Within r2SCAN, CaO₁₂Pd₃Rh₄ [Im3̄] is found to have an average QTAIM atomic volume of Ca of 11.2 Å^3, an average QTAIM atomic volume of Pd of 13.4 Å^3, an average QTAIM atomic volume of Rh of 10.8 Å^3 and an average QTAIM atomic volume of O of 9.8 Å^3.
Within r2SCAN, NiPd₃Sc₄ [P4/mmm] is found to have a DOS(EF) of 0.62 per eV per atom.